First-principles data

Ta2Mn in I4/mmm, neutral Ta vacancy, 27-atom cell by GGA-PBEsol → mean density of states in a window of roughly ±0.4 eV centred on EF 0.745 states/eV per atom